Within r2SCAN on HSE06 geometries, Pb on Ga's site in wurtzite GaN [P63mc] (charge 0, spin 1/2, about C3v symmetry, nucleus: Ga with 4 N at 1.95 to 1.96 Å, 2.92 Å from the atom with the most spin) is found to have a ⁶⁹Ga quadrupole coupling constant of 5.15 MHz and a spin density integrated over the atom's Voronoi cell of 0.002 electrons.